* Ru(0001) surface with a 1/4 ML p(2×2) oxygen adlayer in hcp hollow sites, surface Ru atom (bonded to H and 9 Ru; 1.2 Å below the adsorbate-free surface's top heavy atom; one of 2 alike) beside intact adsorbed 3-hexyne, coverage 0.99 per nm²: r²SCAN+rVV10 d_Ru-H 2.04 Å, shortest Ru–Ru bond length 2.56 Å, maximum bond distance r$_{max}$(Ru–Ru) 2.73 Å